Simulation summary

* tetragonal AlV$_4$ (I4/mmm): DFT-r2SCAN maximum on-site magnetic moment 1.59 Bohr magnetons, magnetization 0.00 T, absolute value of the spin polarization at E$_F$ 0.0 %, energy gain of the FM state over the most stable alternative spin configuration -88 meV per magnetic atom